According to DFT-PBEsol, a neutral H interstitial (H_{i}) in Sr3PbTe4 (Pmmm, #47) (32-atom cell, from the pure elements) has an E_f of 1.56 eV.